We ran PET-OMat-S (machine-learned potential) on SnZnHg2S4 (space group No. 111) (remark: doubtful: the cell and its end members may not have kept one structure) and found that its formation energy referenced to the P-43m phases of SnHg3S4 and SnZn3S4 is -2.363 meV atom⁻¹.